Calculated properties

formula; system; theory; remark; result
L12 Al3Sc(111) / C11b WSi2(110) junction; bottom-up sequence, lattice matching 4:7 (surface cells), largest strain 2%, in-plane rotation of close-packed rows 10° per successive crystal; PBEsol+SOC + Landauer transport; "the same calculation in r2SCAN missed its lab check on sharp joins of pure metals; an idealized interface; sensitive to the cell, as the crystal has few channels"; "specific resistance 7.42 fΩ m²; mean electron reflection probability (incident from the lower Al3Sc) 84.7 %; mean electron reflection probability (incident from the upper WSi2) 38.2 %; Landauer conductance per area 0.08279 ×10¹⁵ S/m²"
antiphase boundary on (0 0 1) with displacement vector 1/2[1 0 0] in fluorite AuAl2; -; PBEsol + Landauer transport; the same calculation in r2SCAN missed its lab check on pure metals' clean boundaries; "specific resistance 0.543 fΩ m²; mean electron reflection probability 28.8 %; Landauer conductance per area 0.5298 ×10¹⁵ S/m²"